Simulation summary

With r2SCAN+rVV10, we obtain for a 5-atom Ru cluster on TiN(111), with a full layer of NH in the places of the next N (unreacted with the surface) (remark: this method missed its lab check; a much lower form may have been missed; rests on an intact structure that is metastable against reacting with the surface; an idealized termination) an energy of the heaped or upright form less the flat-lying form of -4.00 eV.
With ωB97M-V/SMD//B3LYP-D4 with 12 explicit outer waters, we obtain for aqueous [Sn(C3H2O4)(OH)4]²⁻ (octahedral, singlet, ligand bound by 2 carboxyl O; ligand, in any protonation state: malonate) a total IAO charge on the outer water molecules of -0.53 e.
Calculations on the gas-phase reaction ZnHF → ZnH + F with ωB97M-V//PBE0-D3(BJ) yield a bond dissociation energy at 298 K (as an enthalpy) of 535.4 kJ/mol, a Gibbs free energy of reaction at 298 K and 1 bar of 497 kJ/mol, a Gibbs free energy of reaction at 500 K and 1 bar of 470 kJ/mol and a Gibbs free energy of reaction at 700 K and 1 bar of 444 kJ/mol.
Calculations on a C atom (bonded to O and Ru, and to 3 Ru of the surface; one of 3 alike) of intact adsorbed tricarbonyl(1,3-cyclohexadiene)ruthenium on Ru(0001) with a quarter monolayer of atomic oxygen adsorbed at hcp hollows in a (2×2) arrangement (adsorption density 0.99 nm⁻²) with PBEsol ΔSCF on r2SCAN+rVV10 geometries (remark: not checked against measurements) yield a core-level C 1s binding-energy shift (relative to C bonded to O and Ru in gaseous Ru(chd)(CO)3, after adding the adsorbate-free surface's work function) of -2.05 eV.